{"formula": "Ga8P5N3", "sg": "I-4m2", "xc": "PET-MAD-S 1.6+D3(BJ) (machine-learned potential)", "enthalpy of formation [eV/atom]": -0.37}
{"formula": "Sn2Sb2SeTe4", "sg": "Cm", "case": "(010) surface, 12.2 Å thick layer", "xc": "HSE06", "CBM depth below vacuum [eV]": 3.97}
{"formula": "hcp Ni", "sg": "P63/mmc", "case": "(0001) surface, 8.0 Å thick layer", "xc": "ADP (force field)", "surface energy γ [J/m^2]": 1.92, "measured": "Ni (Fm-3m): mean surface energy 2.28 J/m² (solid-vapor surface)"}
{"formula": "CdP2", "sg": "Pna21", "case": "neutral Cd vacancy, 24-atom cell, P-rich", "xc": "PET-OMat-S (machine-learned potential)", "formation energy E_f [eV]": 1.26}
{"formula": "rutile (TiO2)", "case": "(110) surface, 9.7 Å thick layer", "xc": "PBEsol+U", "remark": "doubtful: it includes the strain energy of another functional's geometry", "surface energy γ [J/m^2]": 1.09, "measured": "TiO2 (rutile, P42/mnm): mean surface energy 2.2 J/m² (anhydrous surface)"}
{"formula": "W2S3Se", "sg": "P3m1", "case": "I substituting for Se, 1 in 4", "xc": "rev-vdW-DF2", "ΔE_sub [eV]": 1.85}
{"formula": "fluorite-type Al2Cu", "sg": "Fm-3m", "case": "(111) surface, 6.6 Å thick layer", "xc": "MACE-MPA-0 (machine-learned potential)", "surface energy γ [J/m^2]": 1.13}
{"formula": "NbWSi4", "case": "film, in (100) orientation,, ~8 Å thick ({001} of the parent tetragonal lattice)", "xc": "GGA-PBEsol", "WF [eV]": 4.30}
{"formula": "2H-ZnS", "case": "(11-20) surface, 3.8 Å thick layer", "xc": "GGA-PBEsol", "remark": "doubtful: it includes the strain energy of another functional's geometry", "surface energy γ [J/m^2]": 0.49}
{"formula": "InGaAlAs3", "sg": "Imm2", "case": "(010) surface, 8.2 Å thick layer", "xc": "HSE06@PBE", "VBM depth below vacuum [eV]": 5.38}
{"formula": "PdSe", "sg": "P63/mmc", "case": "(11-20) surface, 7.6 Å thick layer", "xc": "GGA-PBE", "WF [eV]": 5.01}
{"formula": "Mg7ZnO8", "sg": "Cmmm", "case": "neutral Mg vacancy (site 1 of 3), 32-atom cell, from the pure elements", "xc": "PET-OMat-S (machine-learned potential)", "formation energy E_f [eV]": 7.85}
{"formula": "Si2CN4", "sg": "Aea2", "case": "(100) surface, 13.8 Å thick layer", "xc": "PBE0@PBE", "VBM depth below vacuum [eV]": 7.84}
{"formula": "Hf2Nb4B3C2", "sg": "C2", "xc": "GGA-PBE", "enthalpy of formation [eV/atom]": -0.64}
{"formula": "Hf2Ta3C5", "sg": "I4/mmm", "case": "(110) surface, 9.1 Å thick layer", "xc": "GGA-PBE", "DOS near EF (about ±0.2 eV) [states/eV per atom]": 0.238}
{"formula": "HfNb2", "sg": "P-3m1", "case": "Mn incorporated on the Hf sublattice, 25% Mn-doped", "xc": "GGA-PBEsol", "lattice parameter a [angstrom]": 4.664, "c-axis lattice parameter [angstrom]": 5.637, "mean distance between the dopant and its 14 nearest neighbours [angstrom]": 2.978, "per-atom volume change ΔV/V0 [%]": -5.096}
{"formula": "CdCl2", "sg": "R-3m", "case": "two-dimensional crystal, 3-layer-thick film", "xc": "PBE+D3(BJ)", "cleavage energy [J/m^2]": 0.20}
{"formula": "TaNbAsP", "sg": "Imm2", "xc": "r²SCAN", "DOS near EF (about ±0.2 eV) [states/eV per atom]": 0.152, "avg. Fermi velocity vF [10⁵ m/s]": 3.380}
{"formula": "Zr2CSi", "sg": "Pmc21", "case": "(010) surface, 15.1 Å thick layer", "xc": "optB86b-vdW", "DOS near EF (about ±0.2 eV) [states/eV per atom]": 0.403}
{"formula": "2H β-GaSe", "case": "two-dimensional crystal, 2-layer-thick film", "xc": "LDA", "CBM depth below vacuum [eV]": 4.22, "measured": "GaSe (phase not stated): electron affinity 3.35 eV"}
{"formula": "half-Heusler MgNiBi", "sg": "F-43m", "xc": "GGA-PBE", "enthalpy of formation [eV/atom]": -0.21}
{"formula": "TiNbO4", "sg": "I-4m2", "case": "Hf substituting for Ti, 1 in 5", "xc": "AM05", "remark": "doubtful: the smearing may have much effect on the result", "spin polarization ratio near the Fermi energy [%]": 30.34, "M_tot per cell [Bohr magnetons]": 2.004, "highest spin magnetic moment among all atomic sites [Bohr magnetons]": 0.334}
{"formula": "NbMo2", "sg": "P-3m1", "xc": "MACE-MPA-0 (machine-learned potential)", "enthalpy of formation [eV/atom]": -0.08}
{"formula": "ordered Ta0.25Nb0.75", "sg": "Fm-3m", "xc": "GGA-PBE", "V/N [Å³ per atom]": 18.2}
{"formula": "Ba2LaTaO6", "sg": "C2/m", "case": "neutral O vacancy (4-fold site), 30-atom cell", "xc": "PBE0@PBE", "theoretical largest energy gap near the Fermi level [eV]": 3.973, "theoretical gap between the highest occupied and lowest unoccupied levels [eV]": 1.876}
{"formula": "TiRuO3", "sg": "R3c", "xc": "r²SCAN", "theoretical bandgap [eV]": 0.64}
{"formula": "SiO2", "sg": "P213", "case": "neutral Si vacancy (site 1 of 2), 24-site supercell, μ_Si at the Si-rich limit", "xc": "r2SCAN+rVV10", "remark": "doubtful: it includes the strain energy of another functional's geometry", "formation energy E_f [eV]": 16.86}
{"formula": "Li4TaNb3O12", "sg": "R3", "xc": "r²SCAN", "enthalpy of formation [eV/atom]": -2.89}
{"formula": "Hf4Sn2SiGeO16", "sg": "P-4m2", "xc": "MACE-MPA-0 (machine-learned potential)", "largest normal-mode wavenumber at the simulation cell's Brillouin-zone center [cm⁻¹]": 939.4}
{"formula": "NiCu5", "sg": "C2/m", "xc": "EAM (force field)", "V/N [Å³ per atom]": 11.7}
{"formula": "PaIr3", "sg": "P4/mmm", "case": "neutral Ir vacancy (site 1 of 2), biaxial ε∥ = +2.4% on (001), 32 atoms/cell", "xc": "GGA-PBEsol", "DOS near EF (about ±0.4 eV) [states/eV per atom]": 0.618}
{"formula": "Ru3Ga", "sg": "P63/mmc", "xc": "GGA-PBEsol", "lattice parameter a [angstrom]": 5.390, "c-axis lattice parameter [angstrom]": 4.303}